| Formula | Case | Theory | Shortest bond from adsorbate H to surface Ru [Å] |
|---|---|---|---|
| atomic H adsorbed on Ru(0001) precovered with 1.3 cymene per nm² | 1.59 nm² cell, cymene: p-cymene | rev-vdW-DF2 | 1.89 |